Calculated properties

Task: estimate the PBEsol + Landauer transport result for the (31-43) twin boundary in hcp Zr (remark: the same calculation in r2SCAN missed its lab check; may depend on the cell's size).
Answer: area-specific resistance 3.04 fΩ m², mean electron reflection probability 62.0 % and Landauer–Büttiker conductance per unit area 0.2037 ×10¹⁵ S/m²

Task: estimate the ωB97M-V/SMD//B3LYP-D4 with no outer waters result for [Pb(NH2OH)(OH)(H2O)4]⁺(aq) (distorted pentagonal pyramidal, singlet, ligand bound by 1 amine N, protonated at O on N; ligand, in any protonation state: hydroxylamine).
Answer: Pb charge in Knizia's intrinsic atomic orbital scheme 1.21 e, IAO-derived net charge of bound NH2OH 0.05 e, mean q_IAO per H₂O ligand 0.08 e, net IAO charge on coordinated hydroxide -0.57 e and charge of the most positive hydrogen atom in the intrinsic atomic orbital basis 0.425 e

Task: estimate the HSE06 + transition-state theory with r2SCAN prefactors result for interstitial H in amorphous In-Ga-Zn oxide (In:Ga:Zn = 3:2:1) (mean over samples) (remark: a learned potential made the glass; the activation energy is too high, to judge by measurements).
Answer: lg(D / cm² s⁻¹) at 100 °C for q = +1 -17.4, lg(D / cm² s⁻¹) at 200 °C for q = +1 -14.0, lg(D / cm² s⁻¹) at 300 °C for q = +1 -11.8 and lg(D / cm² s⁻¹) at 400 °C for q = +1 -10.2

Q: What does r2SCAN with HSE06 band edges give for a titanium substitutional on calcium in cubic calcium fluoride [Fm-3m] (remark: this method missed its lab check on levels)?
A: The zero-phonon line energy E_ZPL for capture of an electron by the defect with charge +2 is 5.67 eV, the E_rel (e⁻ capture at q = +2) is 1.93 eV, the ⟨ħω⟩ (e⁻ capture, initial q = +2) is 54 meV, the Huang–Rhys factor S (lower bound, electron capture, q = +2) is 35.5, the classical energy barrier to non-radiative electron capture by the defect in charge state +2 is 1.81 eV and the emission FWHM at 300 K for electron capture in charge state +2 is 0.86 eV.

Q: What does DFT (r2SCAN) give for an O vacancy holding one H in amorphous In-Ga oxide (In:Ga = 2:1) (mean over sites, Fermi level at the conduction band minimum, against ½O2 and ½H2) (remark: a learned potential made the glass; not checked against measurements; some of its traps are shallow in r2SCAN, and may ionise in a larger cell)?
A: The defect formation energy E^f[X^q] for q = -1 is 5.46 eV.

Q: What does harmonic transition-state theory on RPBE//rev-vdW-DF2 give for the reaction Ir(acac)(CO)2* → Ir(CO)2* + acac* on Ir(111) precovered with 2.5 acac per nm² (1.61 nm² cell, acac: acetylacetonate) (remark: DFT didn't follow the whole path; may be too fast, as any rise to the separated fragments isn't counted; the reactant is unbound in this method, so this means little)?
A: The 200 °C forward rate constant, log10(k/s⁻¹) is -10.5, the 300 °C forward rate constant, log10(k/s⁻¹) is -6.5 and the 400 °C forward rate constant, log10(k/s⁻¹) is -3.7.

Q: What does optB88-vdW//rev-vdW-DF2 give for decomposition of adsorbed CH3CC to adsorbed CH3C and adsorbed atomic carbon on Si-terminated Mo3Si(110) (remark: not checked against measurements)?
A: The ΔE of reaction with adsorbates at infinite separation is 0.91 eV.

Task: estimate the rev-vdW-DF2//r2SCAN+rVV10 result for an inhibitor layer of butylamine (bound by BuNH2 → C4H10N* + ½ H2) on bare Mo(110) (1.54 nm² cell) (remark: r2SCAN+rVV10 missed its lab check on layers' densities and losses).
Answer: coverage-dependent reaction energy per added molecule (3.9 to 4.6 molecules per nm²) -1.49 eV, coverage-dependent reaction energy per added molecule (4.6 to 5.2 molecules per nm²) -0.94 eV, coverage-dependent reaction energy per added molecule (5.2 to 5.9 molecules per nm²) -1.16 eV and coverage-dependent reaction energy per added molecule (5.9 to 6.5 molecules per nm²) 0.32 eV

Q: What does ωB97M-V//ωB97X-D3(BJ) give for gaseous SnH2I⁺ (cation of: dihydridoiodotin)?
A: The multiplicity of the most stable spin state is 1.

Task: estimate the DFT (PBEsol) result for a 6-atom Ti cluster on bare TiN(111), ending in Ti (no chemical reaction with the support) (remark: the same calculation in r2SCAN+rVV10 missed its lab check; a larger cell may hold a lower, longer shape; the slab's magnetism may be an artefact).
Answer: energy of the heaped or upright form less the flat-lying form 0.97 eV

Task: estimate the HSE06-D3(BJ)//r2SCAN+rVV10 result for the reaction PH3 → PH2* + H* on amorphous HfO2 surface with an OH density of 6.7 nm⁻² (1.19 nm² surface unit cell) (remark: r2SCAN+rVV10 missed its lab check on barriers; a lower path may exist; one patch of a glass that a learned potential made; other bonds change too).
Answer: E_TS − E_IS, with the adsorbed state as initial state (IS) 2.01 eV and TS energy relative to separated reactants 1.30 eV

Q: What does r2SCAN with HSE06 band edges give for a zinc interstitial defect in C-type yttrium oxide (remark: a lower state may be missing; the guest may have taken a host atom's site; a further charge may be stable)?
A: The minimum stable charge q_min is -2 e.

Task: estimate the HSE06 on r2SCAN geometries result for an O atom (bonded to 2 In and 1 Zn; 3.05 Å from the defect) at an O vacancy holding two H (charge +2; as one H on metal and a hydroxyl; the missing O was bonded to 3 In and 1 Ga; nearest metals Ga at 1.9 Å, In at 2.3 Å, In at 2.4 Å, In at 2.6 Å and In at 3.5 Å) in amorphous InGaZnO4 of low density (5.53 g/cm³) (remark: such values missed their lab check; a learned potential made the glass; includes a lasting rearrangement of the glass).
Answer: ¹⁷O QCC (C_Q) 4.04 MHz

Task: estimate the PBE0-D3(BJ) result for gaseous AsI3.
Answer: dipole moment μ 0.71 D, E_HOMO -7.53 eV, calculated frontier orbital energy gap 4.50 eV, zero point energy 5.5 kJ/mol, S°_298 380 J/(mol K) and harmonic ν̃ of the most intense IR band 236 cm^-1

Task: estimate the ωB97X-D3(BJ) result for gaseous IrCp2⁺ (singlet, cation of: bis(cyclopentadienyl)iridium).
Answer: net Hirshfeld charge on the Ir atom 0.27 e and Hirshfeld fragment charge of each Cp 0.37 e

Task: estimate the LAK + Landauer transport result for Al substituting for Sc at the Σ5 (210)[001] symmetric tilt grain boundary in L12 Al3Sc (2.68 solute atoms per nm²) (remark: the same calculation in r2SCAN missed its lab check on pure metals' clean boundaries; may not be converged).
Answer: added area-specific resistance vs. the undoped boundary 0.5 fΩ m², area-specific resistance 2.06 fΩ m², mean electron reflection probability 54.2 % and Landauer–Büttiker conductance per unit area 0.2629 ×10¹⁵ S/m²

Q: What does DFT (LDA) give for wurtzite AlN alloyed with Mg and Ta at 4.17% and 2.08% of the cation sites, respectively (single-domain, fully relaxed Al45Mg2TaN48 supercell, one special quasi-random structure) (remark: the same calculation in r2SCAN+rVV10 missed its lab check)?
A: The piezoelectric strain coefficient d33 is 7.2 pm/V, the piezoelectric strain coefficient d31 is -2.9 pm/V, the piezoelectric strain coefficient d15 is -3.2 pm/V and the piezoelectric strain coefficient d33,f of a laterally clamped film, along c is 5.22 pm/V.

Task: estimate the DFT (r2SCAN) result for H solute at an asymmetric (10 -6 -4 1)/(8 -6 -2 -9) boundary (θ = 70°) in HCP Ru (lowest configuration found in the search, areal density 3.97 solute atoms/nm²).
Answer: d_min(H-Ru) 1.78 Å, mean Bader charge on solute H -0.21 e and Voronoi volume averaged over the hydrogen impurity atoms 10.0 Å³

Q: What does rev-vdW-DF2//r2SCAN+rVV10 give for iPrOH adsorbed on amorphous SiO2 with 4.1 F per nm² (adsorbed without dissociation, 0.69/nm²) (remark: not checked against measurements; one small patch, and a learned potential made the glass; the surface is metastable, as it has a lower form)?
A: The adsorption energy E_ads (negative = exothermic) is -0.49 eV.

Q: What does ωB97M-V//ωB97X-D3(BJ) give for the dissociation of gas-phase NiOF⁺ into NiF⁺ and O (remark: not checked against measurements; unsure, as CCSD(T) disagrees; the double hybrid and the other functionals disagree; a ground state's spin is unsure)?
A: The 0 K dissociation energy is 1.43 eV.

Q: What does ωB97M-V without VV10//ωB97X-D3(BJ) give for gaseous RhF2(OH) (name: difluoro(hydroxo)rhodium) (remark: not checked against measurements)?
A: The static electronic polarizability (α_xx + α_yy + α_zz)/3 is 6.14 Å³.

Task: estimate the ωB97M-V/SMD//B3LYP-D4 result for the second transition state in the aqueous cleavage of the Si-O bond of Si(OSiH3)2(CH3)-OSiH3 (a cluster model of a low-k organosilicate) by H2SO4 (3 further explicit waters, etchant at 1 mol/L, its parts already together, associative path; at this point: Si-O breaks and H transfer).
Answer: Wiberg bond index (WBI) for the Si-O bond to the departing group 0.20, q_IAO(central Si) 1.78 e and partial charge on the leaving oxygen from intrinsic atomic orbital analysis -0.87 e

Q: What does HSE06-D3(BJ)//r2SCAN+rVV10 give for the reaction AsH2C(CH3)3(g) → AsHC(CH3)3* + H* (dissociative adsorption) at two neighbouring rebonded atoms at a step's foot (bare Si and bare Si) on otherwise H-covered Si(001)-2×1 with rebonded SB steps (4.73 nm² cell) (remark: r2SCAN+rVV10 missed its lab check on barriers; a lower path may exist)?
A: The surface reaction barrier from the adsorbed reactant, E_act is 0.07 eV, the transition state energy with respect to the isolated reactants is -1.47 eV and the reverse reaction barrier is 1.64 eV.

Q: What does r2SCAN+rVV10 give for a shorted capacitor of monoclinic (P21/c) HfO2 (001) between Ti-ended TiN(111) electrodes (8 cation planes thick, clamped to the polar phase's lattice, twofold axis a along the polar phase's long axis, rock-salt TiN strained to fit the film, abrupt single-domain model, planes counted from an interface, mean of both sides) (remark: not checked against measurements)?
A: The mean QTAIM charge of the cations in cation plane 1 is 1.98 e, the mean QTAIM charge of the cations in cation plane 2 is 2.64 e, the mean QTAIM charge of the cations in cation plane 3 is 2.64 e and the mean QTAIM charge of the cations in cation plane 4 is 2.64 e.

Q: What does RPBE-D3//r2SCAN+rVV10 give for WF6 on clean Si0.5Ge0.5(100)-p(2×2) with buckled dimers (adsorbed without dissociation, 0.82/nm²) (remark: the same calculation in r2SCAN+rVV10 missed its lab check; the gap nearly closes, so it's sensitive to the cell and method; one random arrangement of the alloy; at best metastable, as a reacted form is lower in r2SCAN+rVV10)?
A: The adsorption energy E_ads (negative = exothermic) is -0.37 eV.

Task: estimate the LAK result for orthorhombic La5Ni6In11 [Cmmm] (r²SCAN meta-GGA geometry, axes labelled b, a, c from longest to shortest).
Answer: ballistic conductance per unit area across the (001) plane 0.243 ×10¹⁵ S/m², ballistic conductance per unit area across the (100) plane 0.0972 ×10¹⁵ S/m², ballistic conductance per unit area across the (010) plane 0.0939 ×10¹⁵ S/m², ballistic conductance per unit area across the (110) plane 0.0986 ×10¹⁵ S/m², ballistic conductance per unit area across the (101) plane 0.237 ×10¹⁵ S/m² and ballistic conductance per unit area across the (011) plane 0.237 ×10¹⁵ S/m²

Q: What does optB88-vdW on rev-vdW-DF2 geometries give for an ordered monolayer of the sulfonic acid C12H26O3S (R-SO3H → RSO3* + ½ H2, R = dodecyl) on unmodified cobalt (0001) (surface density 3.81 molecules per nm², 1 in each cell) (remark: not checked against measurements; uncertain by about 0.2 μB)?
A: The m_spin(coated FM slab) − m_spin(uncoated FM slab) is 0.1 μB per molecule.

Q: What does ωB97M-V//r2SCAN+rVV10 give for the reaction C2H4(g) → C2H4* (addition to dangling bonds; one C atom bonds to the bare site) at a bare Si atom on otherwise H-covered 4H-SiC(11-20) (a neighbouring C bears H, 1.07 nm² cell) (remark: not checked against measurements)?
A: The reaction energy relative to the separated reactants is -1.11 eV.

Task: estimate the LAK on r2SCAN geometries result for a Ga atom (bonded to 4 O; 3.95 Å from the defect) at interstitial H (charge -1; as H on metal; nearest metals Ga at 1.6 Å, Zn at 1.8 Å, Ga at 3.0 Å, Ga at 3.3 Å and Zn at 3.4 Å) in amorphous In-Ga-Zn oxide (In:Ga:Zn = 1:3:2) (remark: such values missed their lab check; a learned potential made the glass; usually not the lowest form at this charge).
Answer: quadrupole interaction constant C_Q of the ⁷¹Ga nucleus -12.2 MHz

Q: What does DFT (PBEsol) give for an α-In2Se3-structured Ga2Se3 single layer (at +1% biaxial strain, in a form that is polar, but stacked as AbBaC, on the polar form's lattice) (remark: not checked against measurements)?
A: The energy difference ΔE with respect to the polar phase is 9.04 meV per 5-atom cell.

Task: estimate the RPBE//rev-vdW-DF2 result for CH3C(CH2)CH2/θ-CuAl2(001) (Al-terminated) (remark: the same calculation in rev-vdW-DF2 missed its lab check).
Answer: formation energy (reference species: CH4(g), H2(g)) 3.79 eV

Q: What does CCSD(T)//ωB97X-D3(BJ) give for dissociative ionization of gaseous BOF2 into BOF + F⁺ + 2 e⁻ by electron impact (remark: not checked against measurements)?
A: The 0 K thermochemical threshold energy is 20.42 eV.